Within rVV10, CSi3 in P2/m is found to have a density of states within about 0.4 eV of the Fermi level of 0.146 states/eV per atom.